First-principles data

compound & system & theory & remark & ⁷¹Ga quadrupolar coupling constant C_Q [MHz] & asymmetry ηQ of the quadrupole coupling tensor \\
\hline
amorphous Ga-Zn-O with Ga:Zn = 5:1 & Ga atom (with a share of the trapped electrons; neighbours O at 1.87, 1.99 and 2.01 Å; nearest metal Ga at 2.53 Å; 1.18 Å from the defect) at an O vacancy with one H 2.0 Å away (charge -1; as H on metal; the missing O was bonded to 3 Ga; the metals nearest to the vacant site are Ga at 1.2 Å, Ga at 1.5 Å, Ga at 2.9 Å, Ga at 3.3 Å and Ga at 3.5 Å) & r2SCAN meta-GGA & such values missed their lab check; a learned potential made the glass; metals trap two of the electrons; includes a lasting rearrangement of the glass & 29.4 & 0.78 \\
amorphous Ga-Zn oxide (Ga:Zn = 2:1) & Ga atom (bonded to 4 O; to 5 O without the defect; 2.45 Å from the defect) at an O vacancy (charge +2; the missing O was bonded to 3 Ga and 1 Zn; nearest metals Ga at 2.4 Å, Ga at 2.4 Å, Ga at 2.5 Å, Zn at 2.7 Å and Zn at 3.0 Å) & r2SCAN meta-GGA & such values missed their lab check; a learned potential made the glass; includes a lasting rearrangement of the glass & 15.1 & 0.65 \\